First-principles data

Calculations on Tl-1201 (Ba2CuTlO5) ((001) biaxial strain, ε = +1%) with GGA-PBE yield a strain perpendicular to the (001) plane of -0.993 %.
Calculations on SrPbTi2O6 (P4/mmm) ((001) biaxial strain, ε = -2.4%) with GGA-PBE yield a strain perpendicular to the (001) plane of 1.933 %.
Calculations on AgO (P42/mmc) ((001) biaxial strain, ε = +1.6%) with GGA-PBEsol yield a strain perpendicular to the (001) plane of -1.630 %.
With GGA-PBEsol, we obtain for ErNbO4 (I-4m2) (+1.5% biaxial strain in the (001) plane) a strain perpendicular to the (001) plane of -1.812 %.
Calculations on Ta5Nb2Ru7 (P4/mmm) (+4.5% biaxial strain in the (001) plane) with GGA-PBEsol yield a strain perpendicular to the (001) plane of -9.516 %.
Calculations on Ge2SiC (P-4m2) ((001) biaxial strain, ε = -1%) with GGA-PBEsol yield a strain perpendicular to the (001) plane of 0.729 %.
Calculations on Mg2PbSn2S5 (I4/mmm) ((001) biaxial strain, ε = +2%) with GGA-PBE yield a strain perpendicular to the (001) plane of -0.738 %.
With GGA-PBE, we obtain for KGdCr2O6 (P4/mmm) ((001) biaxial strain, ε = -3%) a strain perpendicular to the (001) plane of 3.036 %.